Calculated properties

According to rev-vdW-DF2, tetragonal NiInSi (space group I4mm, #107) has a cell volume per atom of 16 Å3/atom. According to GLLB-SC, Sr2YSbO6 (space group Fm-3m) has a conduction-band effective mass of 0.43 m_e.